1. a-In-Ga-Zn-O (In:Ga:Zn = 2:3:1) containing an H_i defect: HSE06 (relaxed in HSE06) (remark: a learned potential made the glass; the activation energy is too high, to judge by measurements) standard deviation over samples of the barrier to long-range migration out of the deepest site, charge state +1 0.10 eV
2. a-In-Ga-Zn-O (In:Ga:Zn = 2:1:2) containing an H_i defect: HSE06 (relaxed in HSE06) (remark: a learned potential made the glass; the activation energy is too high, to judge by measurements) standard deviation over samples of the barrier to long-range migration out of the deepest site, charge state +1 0.14 eV
3. interstitial H in amorphous In-Ga-Zn oxide (In:Ga:Zn = 2:1:1): HSE06 (relaxed in HSE06) (remark: a learned potential made the glass; the activation energy is too high, to judge by measurements) standard deviation over samples of the barrier to long-range migration out of the deepest site, charge state +1 0.20 eV
4. interstitial H in amorphous In-Ga-O with an In/Ga atomic ratio of 1/2: HSE06 (relaxed in HSE06) (remark: a learned potential made the glass; the activation energy is too high, to judge by measurements) standard deviation over samples of the barrier to long-range migration out of the deepest site, charge state +1 0.19 eV
5. a-InGaZnO4 with interstitial H: r2SCAN (remark: a learned potential made the glass; the activation energy is too high, to judge by measurements) standard deviation over samples of the barrier to long-range migration out of the deepest site, charge state +1 0.11 eV
6. interstitial H in amorphous In-Zn-O with an In/Zn atomic ratio of 1/2: r2SCAN (remark: a learned potential made the glass; the activation energy is too high, to judge by measurements) standard deviation over samples of the barrier to long-range migration out of the deepest site, charge state +1 0.14 eV
7. a-In-Ga-Zn-O (In:Ga:Zn = 3:1:2) containing an H_i defect: HSE06 (relaxed in HSE06) (remark: a learned potential made the glass; the activation energy is too high, to judge by measurements) standard deviation over samples of the barrier to long-range migration out of the deepest site, charge state +1 0.16 eV
8. a-In-Ga-Zn-O (In:Ga:Zn = 4:2:3) containing an H_i defect: HSE06 (relaxed in HSE06) (remark: a learned potential made the glass; the activation energy is too high, to judge by measurements) standard deviation over samples of the barrier to long-range migration out of the deepest site, charge state +1 0.19 eV
9. missing oxygen atom in amorphous In-Ga-Zn oxide with In, Ga and Zn in the atomic ratio 5:1:6: r2SCAN (remark: a learned potential made the glass; not checked against measurements) standard deviation over samples of the barrier to long-range migration out of the deepest site, charge state +2 0.21 eV
10. interstitial H in amorphous In-Ga-Zn oxide (In:Ga:Zn = 1:2:1): HSE06 (relaxed in HSE06) (remark: a learned potential made the glass; the activation energy is too high, to judge by measurements) standard deviation over samples of the barrier to long-range migration out of the deepest site, charge state +1 0.16 eV
11. interstitial H in amorphous In-Ga-Zn oxide (In:Ga:Zn = 2:1:3): HISS (remark: a learned potential made the glass; the activation energy is too high, to judge by measurements) standard deviation over samples of the barrier to long-range migration out of the deepest site, charge state +1 0.16 eV
12. interstitial H in amorphous Ga-Zn-O with an Ga/Zn atomic ratio of 1/5: HISS (remark: a learned potential made the glass; the activation energy is too high, to judge by measurements) standard deviation over samples of the barrier to long-range migration out of the deepest site, charge state +1 0.19 eV